First-principles data

* Pca2₁ ZrO<sub>2</sub>, (111) film at -2% biaxial strain, uniform polarization reversal with oxygen crossing the cation planes, through Pbcm: HSE06 on r2SCAN+rVV10 geometries (remark: not checked against measurements) ΔE<sub>sw</sub> (switching barrier) 147.1 meV per formula unit
* bare, unpassivated (10-10) AlN, F atom (in CF; bonded to C) of reacted CF2 (split into CF (on Al and N) and F (on Al)), coverage 1.08 per nm²: HSE06 ΔSCF on r2SCAN+rVV10 geometries (remark: not checked against measurements; other products may be lower) ΔBE(F 1s) vs. F bonded to C in CF<sub>2</sub>(g) -4.55 eV
* Si-terminated fluorite NiSi2(111) roughened by 0.5 monolayer of its own atoms on random lattice sites, mean of 2 samples, cut with its top layer 0.78 Å above the next (Ni) layer, 151 Å² surface cell: DFT-r2SCAN (remark: not checked against measurements) fraction of reflected electrons with conserved in-plane wavevector 0.60, fraction of electrons undergoing interband reflection 0.35
* CH<sub>3</sub>CHC on N-terminated ε-TaN(10-11): r2SCAN+rVV10//rev-vdW-DF2 (remark: the same calculation in rev-vdW-DF2 missed its lab check) energy of formation from CH<sub>4</sub>(g) and H<sub>2</sub>(g) 2.09 eV
* 2H-MoS2 (P63/mmc) with Re on 12.5% of the Mo sites (2.3×10²¹ cm⁻³), bulk layered crystal, periodic array of neutral dopants, at the undoped r2SCAN+rVV10 lattice, no spin-orbit coupling: r2SCAN on r2SCAN+rVV10 geometries (remark: not checked against measurements) n/N<sub>D</sub> 1
* Ti(NMe2)4 adsorbed on Si(100)-(2×1), with one F on each dimer atom, coverage 0.85 per nm², intact: r2SCAN+rVV10 (remark: partly dissociated, with a bond stretched by over 18%; at best metastable, as a reacted form is lower in r2SCAN+rVV10) net atoms-in-molecules (Bader) charge on the adsorbate 0.13 e, vacuum level shift upon adsorption -1.70 eV
* Ti at the Σ7 (321)[-111] symmetric tilt grain boundary in fcc Cu, one solute atom per 0.96 nm²: DFT-r2SCAN (remark: this method missed its lab check) solute segregation energy to the lowest-energy site from a substitutional site in bulk Cu (negative if bound) -0.58 eV
* amorphous mixed oxide of indium, gallium and zinc in the atomic proportions 1:4:1, O vacancy (charge +1; the missing O was bonded to 2 Ga and 1 Zn; nearest metals Ga at 1.8 Å, Ga at 1.9 Å, Zn at 2.2 Å, Zn at 3.6 Å and Zn at 3.7 Å): HSE06 on r2SCAN geometries (remark: not checked against measurements; a learned potential made the glass; this form is never the stable one in HSE06) standard deviation of the full EPR spectrum due to In, Ga and H hyperfine splittings 57.6 mT, square root of the second central moment of the full EPR spectrum due to In, Ga and H hyperfine interactions without the nucleus contributing most 23.4 mT, spin participation number divided by the number of atoms in the cell (N ≈ 170) 0.043
* amorphous In-Ga oxide (In:Ga = 2:1), O atom (neighbours Ga at 1.83 Å (which has 4 O), In at 2.12 Å (6 O), In at 2.18 Å (6 O)), defect-free, quenched sample 1: HSE06 ΔSCF on r2SCAN geometries (remark: not checked against measurements; a learned potential made the glass) E<sub>B</sub>(O 1s) − ⟨E<sub>B</sub>(O 1s, defect-free film)⟩ -0.32 eV
* rutile-structured TiO<sub>2</sub> with 2 boron substituted for titanium and 1 missing oxygen atom per 12 formula units, lowest arrangement found, stress-free, space group P1: r2SCAN+rVV10 (remark: not checked against measurements; the rutile cell is partly reconstructed; the rutile cell can't hold a distortion that may lower it) O-projected weight of the valence band edge 0.98, CBM Ti fraction 0.94, CBM O fraction 0.06
* water-solvated [Ti(SO<sub>3</sub>)(OH)<sub>2</sub>(H<sub>2</sub>O)<sub>2</sub>] complex, distorted octahedral, singlet, ligand bound by 2 O; ligand, in any protonation state: sulfite: B3LYP-D4/C-PCM with no outer waters min. Ti–O bond length (ligand O) 1.963 Å, longest bond length from Ti to the ligand's O 2.029 Å, Ti–OH bond length 1.811 Å, d<sub>min</sub>(Ti–OH2) 2.131 Å, longest Ti–O(aqua) distance 2.208 Å
* amorphous mixed oxide of indium, gallium and zinc in the atomic proportions 3:1:1, O atom (bonded to 1 In, 1 Ga and 1 Zn at 1.79 to 2.11 Å), defect-free, quenched sample 4: DFT-r2SCAN (remark: such values missed their lab check; a learned potential made the glass) C_Q (e²qQ/h) of ¹⁷O 5.62 MHz, quadrupole asymmetry parameter η 0.15
* one Ru atom on free-standing monolayer 1T-PtS2 with one S vacancy in the upper face: RPBE on r2SCAN+rVV10 geometries (remark: the same calculation in r2SCAN+rVV10 missed its lab check) binding energy at the most stable site, relative to the free atom (positive = bound) 3.74 eV, E<sub>TS</sub> (through-sheet penetration, free atom = 0) -1.95 eV, energy change from an adatom on the pristine sheet to the most stable site -1.04 eV, energy at the through-sheet saddle point with respect to an adatom on the defect-free sheet 0.74 eV
* Al/Ni-terminated NiAl(110) with adsorbed NHCHCHNH: RPBE//rev-vdW-DF2 (remark: the same calculation in rev-vdW-DF2 missed its lab check) ΔE<sub>ads</sub> (negative for stable adsorption) -0.80 eV, energy of formation from NH<sub>3</sub>(g), CH<sub>4</sub>(g) and H<sub>2</sub>(g) 4.23 eV
* amorphous mixed oxide of indium, gallium and zinc in the atomic proportions 1:2:1, O atom (neighbours Zn at 1.90 Å (which has 5 O), Zn at 1.96 Å (4 O), In at 2.11 Å (6 O), In at 2.33 Å (5 O); 2.55 Å from the defect) at an O vacancy holding two H (charge 0; as two H on metals; the missing O was bonded to 1 In, 2 Ga and 1 Zn; nearest metals Zn at 1.9 Å, Ga at 2.0 Å, In at 2.2 Å, Ga at 3.0 Å and Ga at 3.2 Å): DFT-r2SCAN (remark: such values missed their lab check; a learned potential made the glass; includes a lasting rearrangement of the glass) C_Q (e²qQ/h) of ¹⁷O 1.95 MHz, quadrupole asymmetry parameter η 0.74
* gaseous HfS2, name: hafnium disulfide: ωB97M-V//ωB97X-D3(BJ) (remark: not checked against measurements) IE_v 8.56 eV, adiabatic ionisation energy 8.21 eV, vertical electron affinity 2.42 eV, adiabatic electron affinity E<sub>ea</sub> 2.53 eV, vertical electron detachment energy of the anion 2.69 eV
* glassy InGaZnO<sub>4</sub>, O atom (bonded to 3 Ga; 3.14 Å from the defect) at interstitial H (charge +1; as a hydroxyl; nearest metals Ga at 2.5 Å, Zn at 2.5 Å, Zn at 2.5 Å, Zn at 2.6 Å and Ga at 3.0 Å): HSE06 on r2SCAN geometries (remark: such values missed their lab check; a learned potential made the glass) C_Q (e²qQ/h) of ¹⁷O 5.88 MHz
* amorphous SiO2 with one OH group to six Si (modelled as Si36O75H6), reaction Si-OH + H2 → Si-H + H2O of one molecule with one Si-OH bond, at one 1.62 Å bond picked for a low transition state, with the attacked Si bonded to 4 O, and the leaving O to 1 H and 1 Si at an angle of 118° to the bond: transition-state theory on r2SCAN+rVV10 (remark: not checked against measurements; the glass is a bond-switching model; may be several orders of magnitude too high; no tunnelling or back reaction) common logarithm of the rate constant in s⁻¹ at T = 25 °C, given a molecule neighboring the bond -24.6, base-10 logarithm of the per-bond reaction rate in s⁻¹ under equilibrium with the gas phase (p = 1 bar, T = 25 °C) -31.6
* the gas-phase reaction Al(C2H5)2(hfac) → AlH(C2H5)(hfac) + C2H4, hfac: hexafluoroacetylacetonate: transition-state theory on ωB97M-V//PBE0-D3(BJ) with Lindemann falloff (remark: this method missed its lab check on main-group rates) log10 k(T, p) in s⁻¹ for T = 300 °C, p = 100 Pa, bath gas N<sub>2</sub> -6.9
* orthorhombic NbIrSi (No. 62), r2SCAN structure, axes b < a < c: DFT-PBEsol areal ballistic conductance for transport normal to the (001) plane 0.143 ×10¹⁵ S/m², areal ballistic conductance for transport normal to the (100) plane 0.163 ×10¹⁵ S/m², areal ballistic conductance for transport normal to the (010) plane 0.193 ×10¹⁵ S/m², areal ballistic conductance for transport normal to the (110) plane 0.185 ×10¹⁵ S/m², areal ballistic conductance for transport normal to the (101) plane 0.154 ×10¹⁵ S/m², areal ballistic conductance for transport normal to the (011) plane 0.190 ×10¹⁵ S/m²
* the gas-phase reaction Ge(SiH3)Cl3 → GeCl3 + SiH3: a collision-limit estimate on ωB97M(2)//PBE0-D3(BJ) (remark: not checked against measurements) log10 of the upper limit to the high-pressure-limit rate constant (s⁻¹) at 200 °C -14.7, log10 of the upper limit to the high-pressure-limit rate constant (s⁻¹) at 300 °C -8.9, log10 of the upper limit to the high-pressure-limit rate constant (s⁻¹) at 400 °C -4.8
* the gas-phase dissociative ionization e⁻ + GeMe3(vinyl) → GeMe3 + C2H3⁺ + 2 e⁻: ωB97M-V//ωB97X-D3(BJ) (remark: not checked against measurements) reaction threshold energy from thermochemistry at 0 K 12.23 eV
* CH<sub>3</sub>C(CH<sub>2</sub>)CH<sub>3</sub>_ads → CH<sub>3</sub>C(CH<sub>2</sub>)CH<sub>2</sub>_ads + H_ads on silicon-terminated Mo<sub>3</sub>Si(110): harmonic transition-state theory on optB88-vdW//rev-vdW-DF2 (remark: the same calculation in rev-vdW-DF2 missed its lab check on barriers) log10(k<sub>f</sub>/s⁻¹) at 200 °C 7.2, log10(k<sub>f</sub>/s⁻¹) at 300 °C 8.0, log10(k<sub>f</sub>/s⁻¹) at 400 °C 8.6, log10 of the reverse rate constant in s⁻¹ at 300 °C, per site at unit coverages 9.5, log10 of the reaction probability per gas-surface collision at 300 °C -2.9
* benzaldehyde adsorbed on amorphous HfO2 with 6.7 OH per nm², coverage 0.84 per nm², intact: RPBE-D3//r2SCAN+rVV10 (remark: not checked against measurements; one small patch, and a learned potential made the glass) binding energy to the surface (negative if bound) -1.16 eV